Crystal	Symmetry	Case	Theory	Remark	Result
orthorhombic HTaV	Fdd2, #43	-	r2SCAN+rVV10	-	N(E) within ~0.4 eV of EF 0.593 states/eV per atom
rhombohedral ordered AlTe0.5Se0.5	R3m, #160	free-standing 2D crystal, 1 monolayer	HSE06@PBE	doubtful	IP 5.7 eV